First-principles data

When the O vacancy in W(110)/a-HfO$_2$/W(110) with Δn_O = +6.2 nm⁻² (in a-HfO$_2$, 3.6 Å from the outermost atomic plane of the electrode at interface 2, coordinated by 4 Hf, 8.8×10¹³ cm⁻²) is calculated with LAK (remark: one site in one model; only its sign was checked against measurements), the electron injection barrier shift (positive = EWF increase) is 0.04 eV.
We ran r²SCAN on La substituting for Mo in an amorphous SiO$_2$ capacitor with Mo(110) electrodes and 1.8 additional O atoms per nm² (mixed Mo/O site (6 Mo, 2 O), 1.6 Å from the electrode's outermost plane at interface 1, 8.9×10¹³ cm⁻²) (remark: one site in one model; the defect moves or rebonds away from this site; includes a wider rearrangement of the stack; only its sign was checked against measurements) and found that its electron injection barrier shift (positive = EWF increase) is -0.59 eV.
We ran r²SCAN on the O_N substitutional defect in the TaN(001)/m-HfO$_2$(001)/TaN(001) heterostructure (interface 1, first electrode layer from the oxide, 5 tantalum neighbours, N = 7.5×10¹³ cm⁻²) (remark: one site in one model; only its sign was checked against measurements) and found that its electron injection barrier shift (positive = EWF increase) is -0.04 eV.
When O_i defect in a TiN(001)/a-HfO$_2$/TiN(001) capacitor stack with an added O areal density of 5.2 nm⁻² (d = 1.8 Å from the electrode's outermost plane, interface 2, 8.6×10¹³ cm^-2) is calculated with HSE06 (remark: one site in one model; the defect moves or rebonds away from this site; includes a wider rearrangement of the stack; only its sign was checked against measurements), the electron injection barrier shift (positive = EWF increase) is 0.22 eV.
When interstitial O in a stack of monoclinic HfO2(010) between Mo(110) electrodes with 5.6 more O per nm² (1.3 Å from the electrode's outer plane at interface 1, 9.4×10¹³ per cm²) is calculated with LAK (remark: one site in one model; only its sign was checked against measurements), the electron injection barrier shift (positive = EWF increase) is 0.05 eV.
When H interstitial in a TiN(001)/amorphous SiO$_2$/TiN(001) stack containing 1.7 additional O per nm² (electrode side of interface 1, 3.2 Å from the interface, 8.6×10¹³ /cm²) is calculated with LAK (remark: one site in one model; only its sign was checked against measurements), the electron injection barrier shift (positive = EWF increase) is 0.00 eV.
When interstitial F in a Ti$_3$AlC(001)/m-HfO$_2$(001)/Ti$_3$AlC(001) stack (d = 2.0 Å from the electrode's outermost plane, interface 1, 7.5×10¹³ cm^-2) is calculated with r²SCAN (remark: one site in one model; only its sign was checked against measurements), the electron injection barrier shift (positive = EWF increase) is 0.02 eV.
We ran r²SCAN on substitutional H at the O site in orthorhombic Hf$_{0.5}$Zr$_{0.5}$O$_2$ between TiN(111) electrodes with an excess of 5.6 O per nm² (mixed Ti/Zr site (3 Ti, 1 Zr), 1.2 Å from the electrode's outermost plane at interface 2, 6.3×10¹³ cm⁻²) (remark: one site in one model; another form of the defect shifts it differently; the oxide holds a little charge at the Fermi level; only its sign was checked against measurements) and found that its electron injection barrier shift (positive = EWF increase) is -0.03 eV.
When a W vacancy in a stack of amorphous SiO2 between W(110) electrodes with 1.8 more O per nm² (electrode plane in contact with the oxide, interface 1, first shell of 2 O + 8 W, defect coverage 8.8×10¹³ cm⁻²) is calculated with LAK (remark: one site in one model; only its sign was checked against measurements), the electron injection barrier shift (positive = EWF increase) is 0.07 eV.
We ran LAK on interstitial F in a stack of amorphous SiO2 between Ru(0001) electrodes with 1.1 more O per nm² (3.5 Å inside the electrode from interface 2, 10.5×10¹³ per cm²) (remark: one site in one model; only its sign was checked against measurements) and found that its electron injection barrier shift (positive = EWF increase) is -0.03 eV.
When O_N in the TiN(001)/m-ZrO$_2$(010)/TiN(001) stack (4.2 Å deep in the electrode from interface 1, site with 6 Ti nearest neighbours, areal density 9.2×10¹³ cm⁻²) is calculated with LAK (remark: one site in one model; only its sign was checked against measurements), the electron injection barrier shift (positive = EWF increase) is 0.02 eV.
We ran PBEsol on interstitial O in a stack of amorphous Ta2O5 between TiN(001) electrodes (1.9 Å from the electrode's outer plane at interface 1, 8.6×10¹³ per cm²) (remark: one site in one model; the defect moves or rebonds away from this site; another form of the defect shifts it differently; the oxide holds a little charge at the Fermi level; only its sign was checked against measurements) and found that its electron injection barrier shift (positive = EWF increase) is 0.02 eV.
We ran LAK on an O vacancy in a stack of orthorhombic Hf0.5Zr0.5O2 between W(001) electrodes (mixed W/Zr site (1 W, 2 Zr), 1.9 Å from the electrode's outermost plane at interface 2, 7.5×10¹³ cm⁻²) (remark: one site in one model; only its sign was checked against measurements) and found that its electron injection barrier shift (positive = EWF increase) is -0.07 eV.
When Ti substituting for Al in a stack of amorphous Al$_2$O$_3$ sandwiched between TiN(001) electrodes, with 5.2 nm⁻² of excess O (mixed N/O site (1 N, 5 O), 2.2 Å from the electrode's outermost plane at interface 1, 8.6×10¹³ cm⁻²) is calculated with PBEsol (remark: one site in one model; only its sign was checked against measurements), the electron injection barrier shift (positive = EWF increase) is -0.17 eV.
We ran r²SCAN on Ta substituting for Si in a stack of amorphous SiO$_2$ sandwiched between TaN(001) electrodes, with 4.0 nm⁻² of excess O (2.2 Å from the electrode's outermost atomic layer at interface 1, bonded to 4 O, 8.0×10¹³ cm⁻²) (remark: one site in one model; the defect moves or rebonds away from this site; includes another atom's leaving its site; another form of the defect shifts it differently; only its sign was checked against measurements) and found that its electron injection barrier shift (positive = EWF increase) is -0.05 eV.
When Al on Mo's site in a stack of amorphous Al2O3 between Mo(110) electrodes (electrode plane in contact with the oxide, interface 1, first shell of 3 Al + 10 Mo, defect coverage 8.9×10¹³ cm⁻²) is calculated with LAK (remark: one site in one model; only its sign was checked against measurements), the electron injection barrier shift (positive = EWF increase) is -0.22 eV.